DFT results

formula  symmetry  system  functional  net μ_spin per cell [μ_B]  highest spin moment of any atom [μ_B]
wolframite-type ScNbO₄  P2/c  point defect Hf_Nb, 1 in 4  r²SCAN  1  0.139
Zn₂SiO₄-II  -  point defect Cd_Si, 1 in 4  PBEsol  1.999  0.294